[r2SCAN] BaCuZnSn2 in I-4m2: volume-specific absorption cross-section σ_abs/V of a small sphere in H₂O (400–700 nm) = 14 μm²/μm³, volume-specific absorption cross-section σ_abs/V of a small sphere in H₂O (700–1350 nm) = 7.6 μm²/μm³
[r2SCAN] Ca₅Mg₄ in I4/mmm: volume-specific absorption cross-section σ_abs/V of a small sphere in H₂O (400–700 nm) = 39 μm²/μm³, volume-specific absorption cross-section σ_abs/V of a small sphere in H₂O (700–1350 nm) = 4.1 μm²/μm³
[r2SCAN] cubic antiperovskite Mn₃AgN: volume-specific absorption cross-section σ_abs/V of a small sphere in H₂O (400–700 nm) = 15 μm²/μm³, volume-specific absorption cross-section σ_abs/V of a small sphere in H₂O (700–1350 nm) = 5.2 μm²/μm³
[r2SCAN] NbNi₄Ag in F4̄3m: volume-specific absorption cross-section σ_abs/V of a small sphere in H₂O (400–700 nm) = 12 μm²/μm³, volume-specific absorption cross-section σ_abs/V of a small sphere in H₂O (700–1350 nm) = 3.4 μm²/μm³
[r2SCAN] SrAg2Sn2 in C2/m: volume-specific absorption cross-section σ_abs/V of a small sphere in H₂O (400–700 nm) = 17 μm²/μm³, volume-specific absorption cross-section σ_abs/V of a small sphere in H₂O (700–1350 nm) = 11 μm²/μm³
[r2SCAN] La₃PdPt₂In₃ in P6̄2m: volume-specific absorption cross-section σ_abs/V of a small sphere in H₂O (400–700 nm) = 18 μm²/μm³, volume-specific absorption cross-section σ_abs/V of a small sphere in H₂O (700–1350 nm) = 5.4 μm²/μm³
[r2SCAN] ScZr₇ in Fm3̄m: volume-specific absorption cross-section σ_abs/V of a small sphere in H₂O (400–700 nm) = 16 μm²/μm³, volume-specific absorption cross-section σ_abs/V of a small sphere in H₂O (700–1350 nm) = 4.8 μm²/μm³
[r2SCAN] Ag₂ZnIn in P4/mmm: volume-specific absorption cross-section σ_abs/V of a small sphere in H₂O (400–700 nm) = 8.4 μm²/μm³, volume-specific absorption cross-section σ_abs/V of a small sphere in H₂O (700–1350 nm) = 2.3 μm²/μm³
[r2SCAN] Y₂CuSi in Amm2: volume-specific absorption cross-section σ_abs/V of a small sphere in H₂O (400–700 nm) = 21 μm²/μm³, volume-specific absorption cross-section σ_abs/V of a small sphere in H₂O (700–1350 nm) = 6.8 μm²/μm³
[r2SCAN] La₂Rh₃PdSb₄ in P4̄m2: volume-specific absorption cross-section σ_abs/V of a small sphere in H₂O (400–700 nm) = 18 μm²/μm³, volume-specific absorption cross-section σ_abs/V of a small sphere in H₂O (700–1350 nm) = 8.8 μm²/μm³
[r2SCAN] SrCaZn₃ in Cmcm: volume-specific absorption cross-section σ_abs/V of a small sphere in H₂O (400–700 nm) = 40 μm²/μm³, volume-specific absorption cross-section σ_abs/V of a small sphere in H₂O (700–1350 nm) = 4.9 μm²/μm³
[r2SCAN] Y4Se3S in Pm-3m: volume-specific absorption cross-section σ_abs/V of a small sphere in H₂O (400–700 nm) = 59 μm²/μm³, volume-specific absorption cross-section σ_abs/V of a small sphere in H₂O (700–1350 nm) = 3.4 μm²/μm³
[r2SCAN] Yb2Tl in Pnma: volume-specific absorption cross-section σ_abs/V of a small sphere in H₂O (400–700 nm) = 20 μm²/μm³, volume-specific absorption cross-section σ_abs/V of a small sphere in H₂O (700–1350 nm) = 5.6 μm²/μm³
[r2SCAN] CaCu2Si2 in I4/mmm: volume-specific absorption cross-section σ_abs/V of a small sphere in H₂O (400–700 nm) = 20 μm²/μm³, volume-specific absorption cross-section σ_abs/V of a small sphere in H₂O (700–1350 nm) = 9.0 μm²/μm³
[r2SCAN] V3AsN in Cmcm: volume-specific absorption cross-section σ_abs/V of a small sphere in H₂O (400–700 nm) = 14 μm²/μm³, volume-specific absorption cross-section σ_abs/V of a small sphere in H₂O (700–1350 nm) = 4.6 μm²/μm³
[r2SCAN] kappa-phase Hf₉Mo₄B: volume-specific absorption cross-section σ_abs/V of a small sphere in H₂O (400–700 nm) = 11 μm²/μm³, volume-specific absorption cross-section σ_abs/V of a small sphere in H₂O (700–1350 nm) = 3.9 μm²/μm³